With r²SCAN, we obtain for monoclinic MoTi15CuBi15O56 in C2 a heat of formation of -2.4 eV per atom.